Formula & Space group & Case & Method & E$_{vac}$ − E$_F$ [eV] \\
\hline
orthorhombic FeRuAl$_4$(011) & F222, No. 22 & - & r2SCAN & 4.6 \\
CuAl & Pnma & (021) surface & r2SCAN & 4.5 \\
Ti4Ru3Pt & Pmmm & (112) surface & r2SCAN & 4.5 \\
orthorhombic Y$_5$As$_4$Te(105) & Immm, No. 71 & - & r²SCAN+rVV10 & 3.4 \\
orthorhombic OsIr$_2$(010) & Immm, No. 71 & - & r²SCAN+rVV10 & 5.0 \\
orthorhombic TaSn$_2$(010) & Fddd, No. 70 & - & r2SCAN & 4.2 \\
cubic LiNiSb(210) & F$\bar{4}$3m, No. 216 & nonmagnetic calculation & r²SCAN+rVV10 & 4.1 \\
orthorhombic VMnP(112) & Pnma, No. 62 & - & r²SCAN+rVV10 & 4.3 \\
hexagonal La$_5$CSb$_3$(10$\bar{1}$0) & P6$_3$/mcm, No. 193 & - & r2SCAN & 3.8 \\
cubic Co$_7$Al(110) & Fm$\bar{3}$m, No. 225 & - & r2SCAN & 4.5 \\
Y2C2Te & Pnma & (110) surface & r²SCAN+rVV10 & 3.4 \\
orthorhombic ScNi$_4$Si(131) & Cmmm, No. 65 & nonmagnetic calculation & r2SCAN & 4.4 \\
orthorhombic TbIrSi(101) & Pnma, No. 62 & - & PBEsol & 2.9 \\
cubic RuPtAs(211) & Fm$\bar{3}$m, No. 225 & - & r²SCAN+rVV10 & 4.7 \\
tetragonal Hf$_2$TaSi$_2$(211) & P4/mbm, No. 127 & - & PBEsol & 4.1 \\
hexagonal Hf$_3$Ta$_2$Si$_3$N(21$\bar{3}$2) & P6$_3$/mcm, No. 193 & - & r2SCAN & 3.9 \\
orthorhombic Zr$_2$NbGe$_2$(321) & Immm, No. 71 & - & r2SCAN & 4.1 \\
rhombohedral Ti$_2$TcFe(11$\bar{2}$0) & R$\bar{3}$m, No. 166 & - & r2SCAN & 4.5 \\
tetragonal Nb$_2$Se(001) & P4/ncc, No. 130 & - & r²SCAN+rVV10 & 4.0 \\
tetragonal Mg$_2$Ti$_3$O$_2$N$_3$(001) & I4/mmm, No. 139 & - & r2SCAN & 1.6 \\
hexagonal Mo$_2$Ga$_2$C(10$\bar{1}$0) & P6$_3$/mmc, No. 194 & - & r2SCAN & 4.3 \\
Ba9Pd6O2 & R-3 & (10-11) surface & r2SCAN & 2.4 \\
orthorhombic Sc$_2$FeRu$_2$Al(110) & Cmcm, No. 63 & - & r2SCAN & 3.7 \\
PdPt3Sn4 & P-3m1 & (10-10) surface & r2SCAN & 4.5 \\
tetragonal TbFeSi(001) & P4/nmm, No. 129 & - & r2SCAN & 2.5 \\
La3Y2Ge3 & P63/mcm & (0001) surface & r2SCAN & 2.4 \\
hexagonal Ag$_5$Al(10$\bar{1}$0) & P$\bar{6}$2m, No. 189 & - & r2SCAN & 4.1 \\
CaRh3Ga2 & P6/mmm & (11-21) surface & PBEsol & 4.4 \\
orthorhombic La$_6$Cu$_5$Sb$_8$(210) & P222$_1$, No. 17 & - & r2SCAN & 3.9 \\
tetragonal Pd$_3$Pb$_3$Bi$_4$(101) & I4/m, No. 87 & - & r²SCAN+rVV10 & 4.1 \\
orthorhombic LaCoSn$_2$(110) & Cmcm, No. 63 & - & r2SCAN & 3.3 \\
hexagonal AcGe$_2$(11$\bar{2}$2) & P6/mmm, No. 191 & - & r²SCAN+rVV10 & 3.5 \\